Calculated properties

With r2SCAN+rVV10, we obtain for δ-NbN(100)/TaSb2(001) a work of separation of 2.24 J/m², a smallest cross-interface atomic separation of 2.01 Å and a contact potential difference V_CPD of -0.53 eV. With r2SCAN+rVV10, we obtain for ZrN(100)/Pt2B(10-10) a work of separation of 2.60 J/m², a smallest cross-interface atomic separation of 1.50 Å and a contact potential difference V_CPD of -3.26 eV. With r²SCAN, we obtain for Ni2Ga3 on top of 4H-SiC(000-1) an interface energy of 2.08 J/m². Calculations on (11-20)-oriented Sc3Si5 contact on (001)-oriented silicon, with nitrogen substituted for silicon at the interface (at a coverage of 1.12 × 10¹⁴ atoms cm⁻²) with HSE06 (remark: another sort of site lies lower; a coarse k-mesh; an idealized interface; the same calculation in r2SCAN failed its lab check) yield an electron Schottky barrier height shift, doped minus undoped of 0.05 eV. With r2SCAN+rVV10, we obtain for LaOCl(001)/RuAl(100) (remark: an idealized interface; this method failed its lab check) an ion-relaxed inverse interfacial capacitance Ci⁻¹ of -0.9 m²/F and a static EOT adder with relaxed ions of -0.3 Å. Calculations on Ti3AlC(100)/cubic CdSe(110) with r2SCAN+rVV10 (remark: this method failed a lab check: work of separation) yield a work of separation of 1.58 J/m². With r2SCAN+rVV10 with HSE06 band edges, we obtain for CuInS2(110) deposited on Sb2S3(100) a valence band step from Sb2S3 to CuInS2 of 0.61 eV and a conduction band step from Sb2S3 to CuInS2 of 0.01 eV. Calculations on RbIO3(11-20) deposited on PbSe(110) with r2SCAN+rVV10 with HSE06 band edges yield a valence band step from PbSe to RbIO3 of -2.85 eV. With r2SCAN+rVV10, we obtain for monolayer WSSe (S side down) on HfTe2 a Wad (unrelaxed) of 0.262 J/m², an equilibrium interlayer distance deq of 3.516 Å, a contact work function of 4.883 eV and a change in vacuum level upon adsorption of the 2D material of -0.709 eV. Calculations on an a-Pr0.6Ga0.4O1.5/Si stack with r²SCAN (remark: a learned potential made the glass; this method failed its lab check) yield a density of the insulating layer of 5.994 g/cm^3 and a high-frequency dielectric constant of the insulator of 3.855. Calculations on P213 RuSi(110) on I41/amd ScVO4(101) with r2SCAN+rVV10 with HSE06 band edges yield a valence band step from ScVO4 to RuSi of 3.71 eV and a conduction band step from ScVO4 to RuSi of 0.27 eV. Calculations on an a-B0.5Zr0.5O1.07N0.46/4H-SiC stack with r2SCAN with hybrid band edges (remark: a learned potential made the glass) yield a ΔEv (barrier for holes) of 1.387 eV.